DFT results

## PuRh₃ (Pm3̄m, No. 221)
LAK results
electronic density of states near the Fermi level (within about 0.2 eV): 4.107 states/eV per atom
⟨vF⟩: 1.104 10⁵ m/s

## Al₄NP₂Sb (Amm2, No. 38), shear strain of +4.5% between the [010] and [001] directions
LAK results
electronic density of states near the Fermi level (within about 0.2 eV): 0.114 states/eV per atom

## Nb₈Al (C2/m, No. 12)
DFT (PBEsol) results
remark: doubtful: it relaxed to a cell whose proportions differ from the given one's by over 8%
electronic density of states near the Fermi level (within about 0.2 eV): 1.011 states/eV per atom

## Nb2CS2 (R-3m), -1.6% uniaxial strain along [11-20]
vdW-DF2 results
electronic density of states near the Fermi level (within about 0.2 eV): 0.325 states/eV per atom

## Ag₃Sn₅ (Pmmm, No. 47)
r2SCAN+SOC results
remark: doubtful
electronic density of states near the Fermi level (within about 0.2 eV): 0.317 states/eV per atom

## FeV₂TeS₅ (Cm, No. 8)
r2SCAN+rVV10 results
electronic density of states near the Fermi level (within about 0.2 eV): 0.265 states/eV per atom
maximum atom-resolved spin moment: 2.674 Bohr magnetons

## Fe₅Ga₂Pb (I4/mmm, No. 139)
DFT (PBEsol) results
electronic density of states near the Fermi level (within about 0.2 eV): 0.896 states/eV per atom
spin polarisation in the vicinity of the Fermi level: -43.82 %
maximum atom-resolved spin moment: 2.643 Bohr magnetons

## Ti4RuAu (P4/mmm)
WC results
electronic density of states near the Fermi level (within about 0.2 eV): 0.632 states/eV per atom

## Ni3In (P63/mmc), at 16 GPa
r2SCAN+rVV10 results
electronic density of states near the Fermi level (within about 0.2 eV): 0.806 states/eV per atom
spin polarisation in the vicinity of the Fermi level: -64.01 %
maximum atom-resolved spin moment: 0.305 Bohr magnetons

## FeMn (Pmma, No. 51)
DFT (PBEsol) results
remark: doubtful
electronic density of states near the Fermi level (within about 0.2 eV): 1.165 states/eV per atom
⟨vF⟩: 3.096 10⁵ m/s

## Ni4AgSn (C2/m)
DFT (PBEsol) results
remark: doubtful: the average over energy may be far from the value at the Fermi level itself, and can even change the other way
electronic density of states near the Fermi level (within about 0.2 eV): 0.914 states/eV per atom

## Pt₅Al (Cmmm, No. 65)
DFT (PBEsol) results
remark: doubtful: the average over energy may be far from the value at the Fermi level itself, and can even change the other way
electronic density of states near the Fermi level (within about 0.2 eV): 0.817 states/eV per atom